First-principles data

Rb2CuAuCl2Br4 (space group I4/mmm), at 0.5 GPa by HSE06 (remark: doubtful: two programs disagree under PBEsol) => minimum first-shell distance around Au 2.459 Å, distance from gold to the furthest atom in its first coordination sphere 2.459 Å
AuAg2Sn4 (space group C2/m) by r2SCAN => minimum first-shell distance around Au 2.800 Å, distance from gold to the furthest atom in its first coordination sphere 2.995 Å
FeCo3Au3 (space group Cm) by PBEsol => minimum first-shell distance around Au 2.625 Å, distance from gold to the furthest atom in its first coordination sphere 2.913 Å
Ni4AuIn (space group C2/m) by r2SCAN => minimum first-shell distance around Au 2.626 Å, distance from gold to the furthest atom in its first coordination sphere 2.742 Å